orthorhombic CaMg3AsSe2Cl [Immm, orthorhombic] | WC (remark: doubtful: it includes the strain energy of another functional's geometry) | ΔE_mix vs. I4/mmm Ca4AsSe2Cl and I4/mmm Mg4AsSe2Cl: 22.94 meV/atom